DFT results

formula; symmetry; case; functional; remark; (110) out-of-plane strain [%]
Ru2GeSi; P4/mmm; +1% biaxial strain in the (110) plane; r²SCAN; -; -1.029
tetragonal Te₈WZr; P422; -1% biaxial strain parallel to (110); PBEsol; -; 0.507
ZrAl3-type Pd₃Tl; -; +1% biaxial strain parallel to (110); PBEsol; -; -1.127
tetragonal Nb₆PdPt; P4/mmm; -1% biaxial strain parallel to (110); PBE; -; 1.095
Fe6PtNi; P4/mmm; -0.75% biaxial strain in the (110) plane; PBEsol; -; 1.024
LaYCu2Sb4; P4mm; -2.4% biaxial strain in the (110) plane; PBEsol; -; 1.738
tetragonal Cu₃NiRu; I4mm; -0.8% biaxial strain parallel to (110); r²SCAN; -; 1.015
tetragonal CuMnSb; I4̄m2; +2.25% biaxial strain parallel to (110); PBEsol; -; -2.642
tetragonal MnSe; I4̄m2; +1% biaxial strain parallel to (110); LDA; -; -1.537
tetragonal CuLaOS; P4/nmm; +1.5% biaxial strain parallel to (110); PBE; -; -1.155
PtAu; P4/mmm; -0.5% biaxial strain in the (110) plane; PBEsol; -; 0.814
HfZrSi2O8; I-4m2; -3% biaxial strain in the (110) plane; PBEsol; -; 3.611
tetragonal Ge₃Sn; P4̄m2; +2% biaxial strain parallel to (110); PBEsol; -; -1.741
tetragonal CGe₃; P4̄m2; +2.4% biaxial strain parallel to (110); PBEsol; -; -1.961
tetragonal Ba₂FeNbO₆; P4/mmm; -1.6% biaxial strain parallel to (110); PBEsol; -; 0.968
NaLaSn2O6; I-42m; +2% biaxial strain in the (110) plane; PBEsol; -; -1.344
tetragonal Co₄NiSi₁₀; I4/mmm; -3% biaxial strain parallel to (110); PBEsol; -; 4.026
body-centered tetragonal Sn; I4/mmm; -2.4% biaxial strain parallel to (110); r²SCAN; -; 3.804
CuAu-ordered AlGaN₂; -; +3% biaxial strain parallel to (110); PBEsol; -; -3.461
CuZnS2; P-4m2; +1% biaxial strain in the (110) plane; PBE; -; -1.417
tetragonal Al₂NP; P4̄m2; +0.8% biaxial strain parallel to (110); PBE; -; -0.724
tetragonal AlGa₂P₃; I4̄m2; +2% biaxial strain parallel to (110); PBEsol; -; -1.916
tetragonal HfO₂; -; +1.5% biaxial strain parallel to (110); PBE; -; -0.584
AlBN2; P-4m2; -1% biaxial strain in the (110) plane; PBEsol; -; 0.926
Ba2SnTiO6; P4/mmm; +3% biaxial strain in the (110) plane; PBEsol; -; -1.811
tetragonal AlNb₂TaW₄; P4/mmm; +3.6% biaxial strain parallel to (110); r²SCAN; -; -3.919
Fe; Fm-3m; +3% biaxial strain in the (110) plane; PBEsol; doubtful; -0.701
tetragonal EuGe₂Pd₂; P4/nmm; +1.5% biaxial strain parallel to (110); PBE; -; -1.895
tetragonal AlNaSi; P4/nmm; +0.5% biaxial strain parallel to (110); PBE; -; -0.364
tetragonal STeZn₂; P4̄m2; -0.75% biaxial strain parallel to (110); PBE; -; 0.816
rutile O₂Sn; -; -2.4% biaxial strain parallel to (110); PBE; -; 0.885
tetragonal AsAuLi₂Te₄; P4̄2m; -1.6% biaxial strain parallel to (110); PBEsol; -; 1.988